Computed values

With Boltzmann equation in r2SCAN, we obtain for tetragonal Ru2Si3 [P-4c2] a ⟨Γ/ω⟩ (phonon BTE, r2SCAN, 300 K) of 18.97 %.
With Boltzmann equation in r2SCAN+rVV10, we obtain for Na2MgGeTe4 [I-42m] a ⟨Γ/ω⟩ (phonon BTE, r2SCAN, 300 K) of 9.65 %.
Calculations on ScAgS2 [No. 160] with Boltzmann equation in r2SCAN+rVV10 yield a ⟨Γ/ω⟩ (phonon BTE, r2SCAN, 300 K) of 29.77 %.
With Boltzmann equation in r2SCAN, we obtain for indium digermanate [No. 12] (temperature: 300, grain: 20) a ⟨Γ/ω⟩ (phonon BTE, r2SCAN, 300 K) of 12.09 %.
With Boltzmann equation in r2SCAN, we obtain for AlBiTeCl4 [No. 82] a ⟨Γ/ω⟩ (phonon BTE, r2SCAN, 300 K) of 12.32 %.
With Boltzmann equation in r2SCAN+rVV10, we obtain for Hg2MgSe3 [No. 44] a ⟨Γ/ω⟩ (phonon BTE, r2SCAN, 300 K) of 9.50 %.
With Boltzmann equation in r2SCAN, we obtain for ordered Hf0.875Zr0.125O2 [No. 2] a ⟨Γ/ω⟩ (phonon BTE, r2SCAN, 300 K) of 1.43 %.
Calculations on Sn5Te6 [No. 12] (temperature: 300) with Boltzmann equation in r2SCAN yield a ⟨Γ/ω⟩ (phonon BTE, r2SCAN, 300 K) of 3.91 %.
With Boltzmann equation in r2SCAN, we obtain for Li3Ca2SbO6 [Fddd] (temperature: 300, grain: 20) a ⟨Γ/ω⟩ (phonon BTE, r2SCAN, 300 K) of 11.90 %.
With Boltzmann equation in r2SCAN+rVV10, we obtain for Ag2SbSe3 [No. 62] a ⟨Γ/ω⟩ (phonon BTE, r2SCAN, 300 K) of 12.63 %.
With Boltzmann equation in r2SCAN, we obtain for CaAg2Te2 [P-3m1] a ⟨Γ/ω⟩ (phonon BTE, r2SCAN, 300 K) of 20.10 %.
Calculations on Pt2Sm5Te2 [No. 63] (temperature: 300) with Boltzmann equation in r2SCAN yield a ⟨Γ/ω⟩ (phonon BTE, r2SCAN, 300 K) of 1.96 % and a r2SCAN BTE coherent share of κ_lat at 300 K of 14.85 %.